Ta impurity replacing Hf at the 180° DW on (100) in the polar o-phase (Pca2_1) of Hf0.5Zr0.5O2, with the tetragonal pattern reversed and the polar layers in register, cations ordered in planes that alternate along c, charge +1, defect at (0, 0, 0) of the non-polar parent's cell, one defect per 51 Å² of wall / r²SCAN+rVV10 / minimum bond length at Ta in the minimum-energy configuration at the domain wall: 1.90 Å / Bader charge on Ta at the lowest-energy domain-wall site: 3.04 e / shortest tantalum bond in the energetically preferred domain: 1.92 Å / Bader charge on Ta in the energetically favoured domain: 3.04 e